First-principles data

2D SnS (monolayer, SnS prototype), at +2% strain along the zigzag axis with the other axis held, in a form with the polar displacement turned along the zigzag axis, on the polar form's lattice; r²SCAN (remark: not checked against measurements); energy measured from that of the polar phase 201.30 meV per 4-atom cell
monolayer SnTe in the SnS structure, +1% biaxial strain, nonpolar reference structure in the polar cell; r2SCAN+rVV10 (remark: not checked against measurements); energy measured from that of the polar phase 28.89 meV per 4-atom cell
monolayer GeSe in the SnS structure, at +2% strain along the armchair axis with the other axis held, in a form with no polar shift, on the polar form's lattice; LDA (remark: not checked against measurements); energy measured from that of the polar phase 54.08 meV per 4-atom cell
monolayer GeS in the SnS structure, at +2% strain along the zigzag axis with the other axis held, in a form with the polar displacement turned along the zigzag axis, on the polar form's lattice; r²SCAN (remark: not checked against measurements); energy measured from that of the polar phase 922.79 meV per 4-atom cell
monolayer SnSe in the SnS structure, at +4% strain along the zigzag axis with the other axis held, in a form with the polar displacement turned along the zigzag axis, on the polar form's lattice; r²SCAN (remark: not checked against measurements); energy measured from that of the polar phase 111.49 meV per 4-atom cell